DFT results

With phonons at Γ and the response to a field (r2SCAN+rVV10), we obtain for CsBiSb [C2/m] (temperature: 600, bands: hse06, carriers: holes, doping: 19) a static relative permittivity supplied to AMSET of 12.7 and a polar phonon effective energy ħω_eff of 7 meV.

With Boltzmann equation in PET-MAD, on a structure that the potential relaxed and DFT didn't, we obtain for tetragonal TcAlGe [P4/nmm] (temperature: 300) an average lattice thermal conductivity at 300 K from the Boltzmann transport equation with a machine-learned potential of 15.41 W m⁻¹ K⁻¹, a largest principal value of the lattice thermal conductivity tensor at 300 K (machine learning interatomic potential, phonon BTE) of 17.37 W m⁻¹ K⁻¹, a phonon thermal conductivity κ_ph in the direction where it is lowest, from the Boltzmann equation with an ML potential at 300 K of 11.49 W m⁻¹ K⁻¹, an anisotropy factor κ_lat(max)/κ_lat(min) at T = 300 K from the BTE with MLIP force constants of 1.51, an average lattice thermal conductivity without isotope scattering at 300 K from the Boltzmann transport equation with a machine-learned interatomic potential of 16.11 W m⁻¹ K⁻¹ and a mode-averaged relative phonon linewidth ⟨Γ/ω⟩ (MLFF + BTE, 300 K) of 0.72 %.

Calculations on In7AlO12 [I41/acd] (temperature: 300) with Boltzmann equation in r2SCAN yield an average frequency-normalised phonon broadening at 300 K at the r2SCAN level of 15.6 %.

With hybrid DFT (HSE06), we obtain for cubic Cu4CdZnO8 [F-43m] a calculated energy gap of 1.46 eV.

Calculations on Sn3P4 [P-43m] with DD-RSH-CAM with spin-orbit coupling yield a calculated difference between the lowest direct and fundamental band gaps (E_dir − E_g) in DD-RSH-CAM of 0.03 eV.

With DFT-PBEsol, we obtain for ScBeB [P63/mmc] a heat of formation of -0.39 eV atom⁻¹.

Calculations on the (3 1 1) surface of cubic BiTeI (bismuth telluroiodide) [F-43m] with r2SCAN+rVV10 yield a surface formation energy of 0.27 J m-2.

Calculations on rhombohedral SrCu2Si [R-3m] with r2SCAN with the coupling to phonons yield a Sommerfeld constant γ from r2SCAN of 3.63 mJ/(mol K²).

Calculations on trigonal Sr10(AsO4)6(O2) [P-3] with DFT (r2SCAN) yield a shear modulus μ of 35 GPa and an elastic modulus of 92 GPa.

Calculations on orthorhombic Mg2Cu [Fddd] with DFT (r2SCAN) yield a bulk elastic modulus of 62 GPa.

With hybrid DFT (HSE06), we obtain for In3O3F2 [C2/m] a magnetization M of 0.00 μ_B/atom.

With strained cells' levels (r2SCAN, without spin-orbit coupling), we obtain for cubic Hf3Ni3Sb4 [I-43d] (temperature: 300, bands: hse06, carriers: electrons, doping: 19) a deformation potential constant E_1 for electrons of 0.8 eV.